| compound | space group | functional | formation energy per atom [eV per atom] |
|---|---|---|---|
| Mn₃GaB | #221 | r2SCAN | -0.1 |
| NaCrAs | #62 | r²SCAN+rVV10 | -0.4 |
| FeCrO(PO₄) | #15 | r²SCAN+U | -2.3 |
| Fe2MnGa | P4/mmm | r2SCAN | -0.1 |
| Ti2NbBi | Ama2 | r2SCAN | -0.1 |
| ScTe2 | Pa-3 | PBE | -0.8 |
| KMoO3 | Pm-3m | PBE | -2.0 |
| BaFe2O4 | Cc | r²SCAN+U | -2.1 |